Calculated properties

Crystal  Space group  System  Theory  Remark  Result
InGdSe2  R-3m  -  B3PW91  -  net magnetic moment μ 1.8 μB/atom
Mo4WSc  C2/m  uniaxially strained by -2% along [001]  DFT-r2SCAN  -  volume 16 Å3/atom
Al7InN2P6  Pmm2  uniaxially strained by +1.2% along [010]  DFT-r2SCAN  -  distance from Al to its farthest first-shell neighbor 2.405 angstrom; mean ε_trans -0.345 %
Mg3Co2Mn  P4/mmm  -  DFT-r2SCAN  -  formation energy from the elements 0.2 eV/atom
CoIrMnGe  F-43m  -  optB88-vdW  -  volume 13 Å3/atom
Zn3HgSTe3  R3m  -  DFT-HSE06  -  calculated direct band gap 0.571 eV
CaPdMn  Imma  -  DFT-HSE06  not the ground state  near-Fermi-level density of states (DOS, window half-width ≈ 0.2 eV) 0.466 states/eV per atom; spin polarization around the Fermi energy -45.77 %; highest spin magnetic moment among all atomic sites 4.259 Bohr magnetons
ScPS4  P-1  -  r2SCAN+D3(BJ)  -  distance from P to its farthest first-shell neighbor 2.054 angstrom